Calculated properties

| compound | space group | case | method | remark | result |
|---|---|---|---|---|---|
| monoclinic Zn<sub>6</sub>Au<sub>2</sub>Pd(100) surface | C2/m | 8.3 Å film | DFT (LDA) | doubtful | density of states N(E) averaged over approximately E<sub>F</sub> ± 0.2 eV 0.358 states/eV per atom |
| Pt<sub>2</sub>RhTi<sub>3</sub> | - | (110)-oriented slab, about 8 Å thick ({110} on the underlying tetragonal axes), with Pd for the outermost Pt | DFT-r2SCAN | - | density of states N(E) averaged over approximately E<sub>F</sub> ± 0.2 eV 0.884 states/eV per atom; spin polarization near E<sub>F</sub> 7.46 %; largest on-site spin moment 1.217 μB |
| RhPt2Bi4 | - | (001) film, about 12 Å thick (on the ordered crystal's own axes) | DFT-PBEsol | - | density of states N(E) averaged over approximately E<sub>F</sub> ± 0.2 eV 0.587 states/eV per atom |
| AgRu<sub>5</sub>Y<sub>6</sub> | - | (001)-oriented slab, about 7 Å thick ({110} on the underlying cubic axes), with Os for the outermost Ru | DFT-r2SCAN | - | density of states N(E) averaged over approximately E<sub>F</sub> ± 0.2 eV 1.070 states/eV per atom |
| FeCo2Pt | - | (100) film, about 7 Å thick, with Ru for the outermost Fe | DFT-HSE06 | - | density of states N(E) averaged over approximately E<sub>F</sub> ± 0.2 eV 0.313 states/eV per atom; spin polarization near E<sub>F</sub> -34.30 %; largest on-site spin moment 3.416 μB |
| LaRu2Sb2 | - | (101) film, about 8 Å thick (on the ordered crystal's own axes), with Bi for the outermost Sb | DFT-r2SCAN | - | density of states N(E) averaged over approximately E<sub>F</sub> ± 0.2 eV 0.668 states/eV per atom |
| tetragonal Al<sub>2</sub>Zn<sub>2</sub>Ca | I4/mmm | - | DFT-HSE06 | - | density of states N(E) averaged over approximately E<sub>F</sub> ± 0.2 eV 0.299 states/eV per atom |
| tetragonal W<sub>2</sub>VGeSi<sub>5</sub>(110) surface | I4mm | 6.8 Å film | DFT-r2SCAN | - | density of states N(E) averaged over approximately E<sub>F</sub> ± 0.2 eV 0.664 states/eV per atom |